Calculated properties

compound  space group  system  theory  remark  result
Co1 Fe3 Ni3  Cm  -  PBE  -  mean density of states in a window of roughly ±0.2 eV centred on EF 0.973 states/eV per atom; degree of spin polarisation around EF -57.85 %; maximum atom-resolved spin moment 2.546 μB
Ge2Au2Te5  P-3m1  -  r2SCAN  doubtful  mean density of states in a window of roughly ±0.2 eV centred on EF 0.420 states/eV per atom
Ag1 La2 Sb4 Zn1  P-4m2  -  r2SCAN  -  mean density of states in a window of roughly ±0.2 eV centred on EF 0.181 states/eV per atom
Al1 Ru1  Pm-3m  with the lattice vectors of AlNi  SCAN  -  mean density of states in a window of roughly ±0.2 eV centred on EF 0.625 states/eV per atom; mean magnitude of the group velocity on the Fermi surface 6.811 10⁵ m/s
V2W2CN3  Pmm2  +1% biaxial strain in the (001) plane  optB88-vdW  -  mean density of states in a window of roughly ±0.2 eV centred on EF 0.317 states/eV per atom; E_strain 4.568 meV/atom; average in-plane stress (tensile positive) 7.592 GPa
N5 Nb3 Zr2  R-3m  -  revPBE  doubtful  mean density of states in a window of roughly ±0.2 eV centred on EF 0.466 states/eV per atom
Al1 Co1 Mo2  F-43m  -  PBE  doubtful  mean density of states in a window of roughly ±0.2 eV centred on EF 0.562 states/eV per atom
Co1 Ge1 Ir1 Si1  P2₁  +1% [001] uniaxial strain  LDA  doubtful: the average over energy may be far from the value at the Fermi level itself, and can even change the other way  mean density of states in a window of roughly ±0.2 eV centred on EF 0.350 states/eV per atom
NaCl-type aluminum arsenide  -  -  LAK  -  mean density of states in a window of roughly ±0.2 eV centred on EF 0.357 states/eV per atom; mean magnitude of the group velocity on the Fermi surface 7.338 10⁵ m/s; relative energy vs. the wurtzite polymorph 502.9 meV/atom
SrCa  R-3m  -  LDA  -  mean density of states in a window of roughly ±0.2 eV centred on EF 1.263 states/eV per atom; mean magnitude of the group velocity on the Fermi surface 2.657 10⁵ m/s
Ru2Co5Ni  P4/mmm  -  PBEsol  -  mean density of states in a window of roughly ±0.2 eV centred on EF 1.330 states/eV per atom; degree of spin polarisation around EF -28.78 %; maximum atom-resolved spin moment 1.605 μB
In1 Sn1  Cmme  -  r2SCAN  -  mean density of states in a window of roughly ±0.2 eV centred on EF 0.441 states/eV per atom; mean magnitude of the group velocity on the Fermi surface 11.03 10⁵ m/s
Pt1 Te1  R-3m  -  PBE+rVV10L  -  mean density of states in a window of roughly ±0.2 eV centred on EF 0.477 states/eV per atom; mean magnitude of the group velocity on the Fermi surface 8.306 10⁵ m/s
tetragonal dimolybdenum nitride  -  -2.4% (001) biaxial strain  LDA  -  mean density of states in a window of roughly ±0.2 eV centred on EF 0.650 states/eV per atom
Ag2 Au1 In1 Pd1  R3m  -1.2% (0001) biaxial strain  PBEsol  -  mean density of states in a window of roughly ±0.2 eV centred on EF 0.308 states/eV per atom; E_strain 2.098 meV/atom; average in-plane stress (tensile positive) -1.831 GPa
Au3Ga  Pm-3m  -  PBEsol  -  mean density of states in a window of roughly ±0.2 eV centred on EF 0.372 states/eV per atom; mean magnitude of the group velocity on the Fermi surface 9.055 10⁵ m/s; Voigt–Reuss–Hill shear modulus 11.88 GPa; Hill-averaged Young's modulus 34.72 GPa; elastic stiffness constant C11 159.8 GPa; elastic stiffness constant C12 141.5 GPa
Fe5 Ni2 Pt3  P4/mmm  P = 5 GPa  PBEsol  -  mean density of states in a window of roughly ±0.2 eV centred on EF 0.699 states/eV per atom; degree of spin polarisation around EF -41.61 %; maximum atom-resolved spin moment 2.722 μB
BiSb3SeTe5  Imm2  -  vdW-DF-cx  -  mean density of states in a window of roughly ±0.2 eV centred on EF 0.583 states/eV per atom
Pb2FeTeO6  Fm-3m  -  WC  doubtful  mean density of states in a window of roughly ±0.2 eV centred on EF 0.131 states/eV per atom; degree of spin polarisation around EF -75.74 %
Ni4SiGe3  Cm  -  PBE+rVV10L  -  mean density of states in a window of roughly ±0.2 eV centred on EF 0.362 states/eV per atom
Co3 Pd1  P-6m2  -  WC  -  mean density of states in a window of roughly ±0.2 eV centred on EF 1.031 states/eV per atom; mean magnitude of the group velocity on the Fermi surface 2.892 10⁵ m/s; degree of spin polarisation around EF -69.06 %; maximum atom-resolved spin moment 1.834 μB
Au1 O1 Te1 Y1  P3m1  -  LDA (VWN)  -  mean density of states in a window of roughly ±0.2 eV centred on EF 0.324 states/eV per atom; mean magnitude of the group velocity on the Fermi surface 2.928 10⁵ m/s
C4 Hf2 Mo1 Ti1  C2/m  -1.5% [010] uniaxial strain  r2SCAN  -  mean density of states in a window of roughly ±0.2 eV centred on EF 0.333 states/eV per atom; E_strain 3.985 meV/atom; uniaxial stress (tension positive) -7.486 GPa
Fe2 Pd1  I4/mmm  with the lattice vectors of Fe₂Ni  PBE  -  mean density of states in a window of roughly ±0.2 eV centred on EF 1.349 states/eV per atom; mean magnitude of the group velocity on the Fermi surface 2.436 10⁵ m/s; degree of spin polarisation around EF -33.02 %; maximum atom-resolved spin moment 2.470 μB
C2 V1 W1  Pmm2  -1.5% (001) biaxial strain  PBEsol  -  mean density of states in a window of roughly ±0.2 eV centred on EF 0.695 states/eV per atom; mean magnitude of the group velocity on the Fermi surface 3.093 10⁵ m/s; E_strain 10.16 meV/atom; average in-plane stress (tensile positive) -11.52 GPa
Bi1 Ru1 Zr1  P-62m  -  PBE  -  mean density of states in a window of roughly ±0.2 eV centred on EF 0.673 states/eV per atom
P2 Ru1 Zn1  R3m  +1.6% (0001) biaxial strain  PBEsol  -  mean density of states in a window of roughly ±0.2 eV centred on EF 0.778 states/eV per atom; mean magnitude of the group velocity on the Fermi surface 3.444 10⁵ m/s; E_strain 4.799 meV/atom; average in-plane stress (tensile positive) 2.477 GPa
Mo1 N5 V4  R-3m  -  PBEsol  doubtful  mean density of states in a window of roughly ±0.2 eV centred on EF 0.829 states/eV per atom
ordered W₀.₅Mo₀.₅N  P6₃/mmc  +3% biaxial (0001) strain at constant perpendicular cell length  rSCAN  -  mean density of states in a window of roughly ±0.2 eV centred on EF 0.369 states/eV per atom
ordered Hf₀.₂Ti₀.₈N  R-3m  +2% biaxial (0001) strain at constant perpendicular cell length  PBEsol  -  mean density of states in a window of roughly ±0.2 eV centred on EF 0.427 states/eV per atom; E_strain 15.29 meV/atom; average in-plane stress (tensile positive) 12.37 GPa
Mo1 Re1 S2 Se2  P3m1  P = 1.5 GPa  PBE  -  mean density of states in a window of roughly ±0.2 eV centred on EF 0.446 states/eV per atom
Nb1 Pt1 Y1 Zn1  Pm  +1% biaxial (001) strain at constant perpendicular cell length  PBE  -  mean density of states in a window of roughly ±0.2 eV centred on EF 0.889 states/eV per atom; mean magnitude of the group velocity on the Fermi surface 2.533 10⁵ m/s; E_strain 2.431 meV/atom; average in-plane stress (tensile positive) 2.190 GPa